Calculated properties

Pm-3m Sc3InN(111) on P-3m1 ZrS2(0001) | r²SCAN+rVV10 | shortest nearest-neighbor distance across the interface: 2.56 Å | interfacial dipole energy: -1.38 eV
SmRh(111)/YOF(0001) stack | r²SCAN+rVV10 | shortest nearest-neighbor distance across the interface: 2.30 Å | interfacial dipole energy: 0.942 eV
Sb2Te(0001)/PbTi3O7(001) stack | r²SCAN+rVV10 | shortest nearest-neighbor distance across the interface: 2.28 Å | interfacial dipole energy: 0.935 eV
GaP(110)/SrBi2Ta2O9(100) stack, coincidence cell 2 | r²SCAN+rVV10 | shortest nearest-neighbor distance across the interface: 1.63 Å
R-3m HgIn(01-12) on Ibam Na3AgO2(110) | r²SCAN+rVV10 | shortest nearest-neighbor distance across the interface: 2.11 Å | interfacial dipole energy: 1.95 eV
Pd(100)/cubic ZnS(100) stack, coincidence cell 2 | r²SCAN+rVV10 | shortest nearest-neighbor distance across the interface: 2.27 Å | interfacial dipole energy: -1.29 eV
ZrSi2(010)/AlGaN2(100) [wurtzite (11-20)] stack | r²SCAN+rVV10 | shortest nearest-neighbor distance across the interface: 2.16 Å | interfacial dipole energy: -0.568 eV
TiRu(110)/InP(110) stack | r²SCAN+rVV10 | shortest nearest-neighbor distance across the interface: 2.49 Å | interfacial dipole energy: 0.576 eV
Au(110)/Al2TiO5(011) stack, coincidence cell 2 | r²SCAN+rVV10 | shortest nearest-neighbor distance across the interface: 2.34 Å | interfacial dipole energy: 0.727 eV
HfRu(110)/Sc2Te3(001) stack | r²SCAN+rVV10 | shortest nearest-neighbor distance across the interface: 2.73 Å | interfacial dipole energy: -0.256 eV
tetragonal MoO2(100)/hexagonal MoS2(0001) stack | r²SCAN+rVV10 | shortest nearest-neighbor distance across the interface: 3.13 Å | interfacial dipole energy: 0.650 eV
BaNb4O6(100)/cubic ZnS(110) stack | r²SCAN+rVV10 | shortest nearest-neighbor distance across the interface: 2.04 Å | interfacial dipole energy: -1.05 eV